Task: estimate the optB86b-vdW+U result for a Mo dopant on an Ir site in Ca₄IrO₆ (R3̄c) (site fraction 1/4).
Answer: cell spin magnetic moment 0.997 Bohr magnetons and highest spin magnetic moment among all atomic sites 0.344 Bohr magnetons

Q: What does DFT-r2SCAN give for I substituting for Se in a sheet of VSe2 (12.5% I) (remark: doubtful)?
A: The cell spin magnetic moment is 4.99 Bohr magnetons and the highest spin magnetic moment among all atomic sites is 1.423 Bohr magnetons.

Q: What does mBJ give for a Pb dopant on a vanadium site in fergusonite YVO₄ (site fraction 1/4)?
A: The cell spin magnetic moment is 1 Bohr magnetons and the highest spin magnetic moment among all atomic sites is 0.360 Bohr magnetons.

Task: estimate the TPSS result for a Zn dopant on an Al site in rock-salt AlN (site fraction 1/16) (remark: doubtful).
Answer: cell spin magnetic moment 0.326 Bohr magnetons and highest spin magnetic moment among all atomic sites 0.024 Bohr magnetons

Q: What does r2SCAN+rVV10 give for Ga substituting for In in ScInMn2O6 (R3) (1 in 4)?
A: The cell spin magnetic moment is 32 Bohr magnetons and the highest spin magnetic moment among all atomic sites is 3.988 Bohr magnetons.

Task: estimate the DFT-r2SCAN result for the neutral O vacancy (site 2 of 5) in BaUSi₂O₈ (Cmcm) (24-atom supercell).
Answer: cell spin magnetic moment 2 Bohr magnetons

Task: estimate the DFT-PBEsol result for a Si dopant on an O site in delafossite YCuO₂ (R3̄m) (dopant: Si, 3.12%).
Answer: cell spin magnetic moment 2 Bohr magnetons and highest spin magnetic moment among all atomic sites 0.318 Bohr magnetons

Task: estimate the DFT-PBEsol result for a neutral N vacancy (site 5 of 6) in K2CdN12 (C2/m) (45-atom cell).
Answer: cell spin magnetic moment 1 Bohr magnetons and highest spin magnetic moment among all atomic sites 0.159 Bohr magnetons